Computed values

[DFT-r2SCAN] amorphous indium gallium zinc oxide with an atomic ratio of In:Ga:Zn = 10:1:1, In atom (bonded to 5 O; 3.43 Å from the defect) at interstitial H (charge +1; as a hydroxyl; nearest metals In at 2.6 Å, In at 2.7 Å, In at 2.8 Å, Ga at 3.0 Å and In at 3.2 Å) (remark: not checked against measurements; a learned potential made the glass; without the cell's charged background, about 0.2 eV higher per unit of positive charge; with the core hole its sign may differ): In 1s binding energy shift in the initial-state approximation, relative to the In mean in the pristine film = 0.06 eV, defect-induced initial-state shift in the In 1s binding energy of the same atom = 0.14 eV
[r2SCAN+rVV10] magnesium-doped HfO2 in the polar Pca2_1 phase, Mg on 3.12% of cation sites with compensating V_O on 1.56% of O sites, (111) epitaxial film, biaxial strain of -2%, alloy modelled by one Hf31MgO63 SQS, spatially uniform switching via a tetragonal structure: V‡ per cation site = 32.83 Å³, calculated band gap (at the transition state) = 4.55 eV
[DFT-r2SCAN] a-InZnO (In:Zn = 1:1), O atom (bonded to 3 In and 1 Zn; to 3 In and 2 Zn without the defect; 3.57 Å from the defect) at interstitial H (charge -1; as a hydroxyl; nearest metals Zn at 2.3 Å, In at 2.5 Å, In at 2.6 Å, In at 2.8 Å and In at 2.8 Å) (remark: not checked against measurements; a learned potential made the glass; metals trap two of the electrons, and in HSE06 such forms are almost never as stable as charge +1; includes a lasting rearrangement of the glass; without the cell's charged background, about 0.2 eV higher per unit of positive charge; with the core hole its sign may differ): O 1s binding energy shift in the initial-state approximation, relative to the O mean in the pristine film = -0.20 eV, defect-induced initial-state shift in the O 1s binding energy of the same atom = -0.25 eV
[rev-vdW-DF2] star-C4 adsorbed on Si-terminated NbSi2(10-12), star-C4: three bare carbon atoms around a fourth (remark: this method missed its lab check): ΔE_form (ref. CH4(g) and H2(g)) = 5.86 eV
[PBEsol on HSE06 geometries] indium gallium zinc oxide (space group P2/m, no. 10), Ag_Ga center, Ga and Zn ordered in rows, charge +1, spin 1/2, about Cs symmetry, nucleus: Ag with 5 O at 1.97 to 2.25 Å, part of the defect, 2.25 Å from the atom with the most spin: site spin magnetisation (Voronoi-cell integration) = 0.134 electrons
[PBEsol on r2SCAN+rVV10 geometries] polar o-phase (Pca21) Hf0.5Zr0.5O2 (110) film with 8 layers of metal ions and vacuum on both sides, polar along c, Hf and Zr ordered in alternate layers, after adsorption of 3 HCl on each face of the 37 Å² cell (remark: not checked against measurements; sensitive to the arrangement of H): unsigned vacuum potential jump ΔV_vac between opposite faces = 0.01 eV
[r2SCAN+rVV10] isolated Mo adatom on Mo-doped Ru(0001) (25% substitution in the first layer) (remark: the added element's arrangement is assumed): adatom–Ru bond length (shortest) at the lowest-barrier diffusion transition state = 2.24 angstrom, perpendicular height at the transition state for the most favourable hop, referenced to the clean surface's highest atom = 1.80 angstrom, Bader charge at the saddle point for the most favorable hop = 0.32 e, adatom spin moment magnitude (Hirshfeld) at the lowest-barrier hopping saddle point = 0.00 Bohr magnetons
[transition-state theory on optB88-vdW//r2SCAN+rVV10] clean Pt(111), reaction Ru(tmm)(CO)3 → C7H5O3Ru* + H* (by C-H scission; Ru(tmm)(CO)3 = tricarbonyl(trimethylenemethane)ruthenium), in-plane cell area 1.07 nm², pressure of the gas 10 Pa (remark: r2SCAN+rVV10 missed its lab check on sticking probabilities; its electronic state is in doubt; with estimated vibrations): log10 of the reverse rate constant in s⁻¹ at 250 °C = 6.4, log10 of the fraction of impinging molecules that react at 250 °C = 0.0
[transition-state theory on rev-vdW-DF2//r2SCAN+rVV10] clean (001) surface of C54-type TiSi2, HfCl4 adsorbed on a full inhibitor layer of ethanol (bound by EtOH → C2H5O* + H*; 5.1 per nm²), in-plane cell area 1.57 nm², pressure of the gas 10 Pa (remark: not checked against measurements; the slab has a lower form; with estimated vibrations): log10 θeq of the intact molecule at 250 °C, neglecting reactions = -10.5
[DFT-PBEsol] (101) surface of α-cristobalite SiO2 with 4.9 Q³ silanols/nm², band of the torsion of OH bonded to Si (one mode per cell) at the reacting site after the step O-HfCl3* + NH3 → O-HfCl2(NH2)* + HCl (earlier: HfCl4 binds at O-H and loses Cl as HCl), 1.6 nm² surface cell (remark: such values missed their lab check in r2SCAN+rVV10; the product may have lower forms): harmonic vibrational wavenumber ν̃ = 954 cm-1
[optB88-vdW//r2SCAN+rVV10] clean W(110), reaction [S]* + AlCl3 → Cl* + [S]AlCl2* at a full inhibitor layer of butanethiol (bound by BuSH → C4H9* + S* + ½ H2; 2.7 per nm²), surface cell area 1.48 nm² (remark: not checked against measurements; an unconfirmed saddle): ΔETS (vs. separated reactants) = -0.45 eV, activation barrier from the adsorbed state = 1.35 eV
[rev-vdW-DF2] c-C(CHCH)CCHCHCHCH/Mo(321): net adsorbate charge (Bader partitioning of the electron density) = -2.25 e, work function change upon adsorption at one adsorbate per 1.11 nm² = -0.50 eV, upper end of the adsorbate's harmonic vibrational spectrum = 3080 cm-1
[CCSD(T)//ωB97X-D3(BJ)] gas-phase electron-impact dissociative ionization IF7 + e⁻ → F⁺ + IF6 + 2e⁻ (remark: not checked against measurements): thermodynamic threshold energy at 0 K = 19.26 eV
[r2SCAN on HSE06 geometries] 4H-SiC (space group P63mc), vacancy of C next to a vacancy of Si, 4H polytype, charge -1, spin 1/2, on the quasi-cubic site of C and the quasi-cubic site of Si, about Cs symmetry, nucleus: Si with 4 C at 1.82 to 1.90 Å, 1.82 Å from the atom with the most spin, mean of 2 alike (remark: the isotropic part lacks core polarization): isotropic hyperfine interaction with the ²⁹Si nucleus = 29.8 MHz, anisotropic ²⁹Si hyperfine constant b (A∥ = a + 2b) = 0.68 MHz
[scalar-relativistic Hartree-Fock] Y + Hf system (two neutral atoms in free space), lowest-energy state found, zero impact parameter, as a function of c.m. collision energy (remark: not checked against measurements): minimum interatomic separation R_min in a collision at 300 eV = 0.939 angstrom, minimum interatomic separation R_min in a collision at 1000 eV = 0.693 angstrom, minimum interatomic separation R_min in a collision at 3000 eV = 0.513 angstrom
[HSE06 ΔSCF on r2SCAN+rVV10 geometries] gaseous tris(tert-butoxy)(hydroxy)silane (Si(OH)(OtBu)3), C atom (bonded to O and 3 C; one of 3 alike), molecule in isolation: C 1s core ionization energy (vacuum-level reference, calibrated using one measured peak) = 292.10 eV, shift in C 1s core ionisation energy relative to carbon attached to 4 H in CH4 gas = 1.26 eV
[harmonic transition-state theory on rev-vdW-DF2] surface dissociation step AlClI3* + * → AlClI2* + I* on Al/Co-terminated CoAl(110) (remark: this method missed its lab check on barriers; an adsorbate has partly split; the saddle is mainly another motion than the bond's breaking): lg(k_rev/s⁻¹) at 300 °C, site-normalised, unit coverages = -3.2
[harmonic transition-state theory on optB88-vdW//rev-vdW-DF2] loss of one H atom from adsorbed AlHF2 to the surface, forming AlF2* and H*, on Al-terminated Al3Ta(110) (remark: the same calculation in rev-vdW-DF2 missed its lab check on barriers): log10 of the rate constant of the forward reaction in s⁻¹ at 200 °C = 5.4, log10 of the rate constant of the forward reaction in s⁻¹ at 300 °C = 6.9, log10 of the rate constant of the forward reaction in s⁻¹ at 400 °C = 8.0, log10 of the reactive sticking coefficient at 300 °C = 0.0
[HISS] interstitial oxygen in amorphous gallium zinc oxide (Ga:Zn = 1:5), site whose q = 0 relaxed structure is a peroxide, Zn–O distances 2.03 and 2.04 Å to one O and 1.90 and 2.16 Å to its partner, n-type limit with EF at the CBM, ½O2 reservoir (remark: a learned potential made the glass; not checked against measurements, and a related check on crystals missed; a single hole may be bound too weakly; one site in one model): formation energy of the defect in the -1 charge state = -0.85 eV
[PBEsol ΔSCF on r2SCAN+rVV10 geometries] hydroxyl-covered monoclinic HfO2(-111) with OH densities of 2.3 nm⁻² (terminal) and 2.3 nm⁻² (bridging), Cl atom (in Cl4Ta; bonded to Ta, and to Hf of the surface; Cl-Ta 2.49 Å, Cl-surface Hf 2.59 Å) of the adsorbed product of the step O-H* + TaCl5 → O-TaCl4* + HCl, surface concentration Γ = 0.76 nm⁻² (remark: its lab check passed, but had no case like this; the product may have lower forms): Cl 2p3/2 BE (vs. E_vac of the adsorbate-free surface, one-point calibration to experiment) = 204.11 eV
[DFT-HSE06] O vacancy in a stack of monoclinic HfO2(001) sandwiched between TiN(111) electrodes, 0.9 Å from the outermost atomic plane of the electrode at interface 2, coordinated by 1 Hf and 3 Ti, 6.3×10¹³ cm⁻² (remark: one site in one model): number of electrons donated to the metal gate by the defect, Bader partitioning = 0.86
[DFT-PBEsol] perovskite CaTiO3 with 2 Zr for Ti in 8 formula units, one quasi-random cell, stress-free, space group P1, pseudocubic axes a ≤ b ≤ c, single domain at 0 K and fixed strain (remark: the same calculation in r2SCAN+rVV10 missed its lab check; functionals give different space groups; seems to include a switch that may be irreversible; the cell is polar, so this may be a frozen ferroelectric's response; r2SCAN+rVV10 overestimates undoped CaTiO3's permittivity): εr along a between E = −1 and +1 MV/cm = 134, induced dipole moment per unit volume along a at 1 MV/cm (stiffer bias polarity) = 8.88 μC/cm², energy-storage density W at E = 1 MV/cm (E ∥ a, stiffer sense) = 3.28 J/cm³, induced polarization P_ind (1 MV/cm, E ∥ a, softer sense) = 14.66 μC/cm², energy-storage density W at E = 1 MV/cm (E ∥ a, softer sense) = 3.25 J/cm³
[ωB97X-D3(BJ)] product complex of the gas-phase reaction Hf(CH3)2Cp2 + SiH(OSiH3)3 → HfH(CH3)2Cp + Si(OSiH3)3(cyclo[CHCHCHCHCH]), singlet; second reactant: a molecular model of a hydride; surface modeled: silica: separation of the silicon and carbon atoms between which the reaction forms a bond = 1.87 angstrom, Mayer bond order of the Si–C bond formed in the reaction = 0.99
[PBE0-D3(BJ)] gaseous [InMe2I]2: molecular dipole moment = 0.03 D, HOMO energy level = -7.13 eV, calculated frontier orbital energy gap = 6.37 eV, vibrational zero-point energy = 378.8 kJ mol⁻¹, S°_298 = 595 J/(mol K), calculated harmonic wavenumber of the strongest IR absorption band = 749 cm-1